Si<sub>0.5</sub>Ge<sub>0.5</sub>(100)-(2×1):H (one H bonded to each dimer atom), band of the rock of CH3 bonded to N (mixed with the rock of CH3 bonded to C; the lower in wavenumber of 2 such; 6 modes per cell) at the reacting site after the step Si-H* + Hf(NEtMe)4 → Si-Hf(NEtMe)3* + HNEtMe, simulation cell of 1.2 nm² by GGA-PBEsol (remark: not checked against measurements; one random arrangement of the alloy; the product may have lower forms; rough, from few k-points) -> infrared intensity per cell, sum of the two in-plane polarizations 8.3 km/mol
amorphous multicomponent oxide with In, Ga and Zn cations in a mole ratio of 1:2:1, Ga atom (bonded to 4 O; 3.79 Å from the defect) at an O vacancy with one H 2.4 Å away (charge -1; as H on metal; the missing O was bonded to 3 Ga; the metals nearest to the vacant site are Ga at 1.4 Å, Zn at 2.0 Å, Ga at 2.3 Å, Zn at 3.0 Å and Ga at 3.2 Å) by LAK on r2SCAN geometries (remark: such values missed their lab check; a learned potential made the glass; metals trap two of the electrons, and in HSE06 such forms are almost never as stable as charge +1; the sign means little, as η is near 1) -> ⁷¹Ga quadrupolar coupling constant C_Q -10.3 MHz
SiO<sub>2</sub> (amorphous, surface OH: 4.1 nm⁻²), band of the O-H stretch of hydrogen-bonded OH bonded to Si (one mode per cell) at the reacting site before the step O-H* + O-Ru(C5H5)* → (O)2Ru* + CpH (earlier: RuCp2 binds at O-H and loses Cp as CpH), simulation cell of 1.5 nm² by r2SCAN+rVV10 (remark: such values missed their lab check in r2SCAN+rVV10; one small patch, and a learned potential made the glass) -> harmonic normal-mode frequency 3510 cm-1, vibrational wavenumber in the harmonic approximation with hydrogen exchanged for deuterium 2563 cm-1
monoclinic Ga<sub>2</sub>O<sub>3</sub>, Au<sub>Ga</sub>, charge -1, spin 1/2, on the Ga site with 6 O at a mean 2.00 Å, about C1 symmetry, nucleus: O with 2 Ga at 1.80 Å and 1 Au at 2.09 Å, 2.09 Å from the atom with the most spin by HSE06 hybrid DFT -> ¹⁷O A<sub>iso</sub> -84.0 MHz, electron–nuclear dipolar coupling constant T for ¹⁷O (A∥ = A<sub>iso</sub> + 2T) -13.0 MHz, ¹⁷O C<sub>Q</sub> 7.48 MHz, asymmetry parameter η 0.10, Voronoi spin population of the atom 0.081 electrons, site-projected net spin of s character (PAW sphere) 0.010 electrons
amorphous multicomponent oxide with In, Ga and Zn cations in a mole ratio of 2:3:1, O atom (neighbours Ga at 1.81 Å (which has 4 O), Ga at 1.85 Å (3 O), In at 2.24 Å (6 O); 3.26 Å from the defect) at an O vacancy (charge 0; the missing O was bonded to 1 In and 2 Ga; nearest metals Ga at 1.7 Å, Ga at 1.8 Å, In at 2.6 Å, In at 3.2 Å and Zn at 3.5 Å) by HSE06 ΔSCF on r2SCAN geometries (remark: not checked against measurements; a learned potential made the glass) -> ΔE<sub>B</sub>(O 1s) with respect to the pristine-film O average -0.27 eV
GaInO<sub>4</sub>Zn (space group R3m), Be<sub>Ga</sub>, ordered model, q = +1, n<sub>def</sub> = 1×10²⁰ cm⁻³, without phonon-carrier scattering by PBEsol (partly with r2SCAN force constants) + T-matrix and Boltzmann transport (remark: the same calculation in r2SCAN missed its lab check on dopants that give free carriers; the defect's scattering is probably a little low; the real, disordered material conducts heat much less well) -> lattice thermal conductivity perpendicular to the c axis at 300 K 19.1 W m-1 K-1, κ<sub>ph</sub>(300 K) along c 13.6 W m-1 K-1
monoclinic HfO<sub>2</sub> (space group P2<sub>1</sub>/c), nearest-neighbor La<sub>Hf</sub>–Al<sub>Hf</sub> pair, charge -1, spin 1/2, about C1 symmetry, nucleus: La with 8 O at 2.23 to 3.26 Å, part of the defect, 2.47 Å from the atom with the most spin by DD-PBE0 on HSE06 geometries (remark: this charge is never the stable one) -> Voronoi spin population of the atom 0.014 electrons
m-O<sub>2</sub>Zr, S<sub>i</sub>, in the lowest-energy configuration along its migration path by r2SCAN meta-GGA (remark: a rival form or path lies close; not checked against measurements) -> lowest eigenvalue of the elastic dipole tensor in charge state +2, with the Fermi level at the VBM (positive for lattice expansion) 8.6 eV, middle eigenvalue of the elastic dipole tensor, charge state +2, E<sub>F</sub> at the valence band maximum (positive for lattice expansion) 11.7 eV, P<sub>1</sub> in the +2 charge state for E<sub>F</sub> = E<sub>v</sub> (elastic dipole principal values ordered P<sub>1</sub> ≥ P<sub>2</sub> ≥ P<sub>3</sub>, positive for dilatation of the crystal) 19.5 eV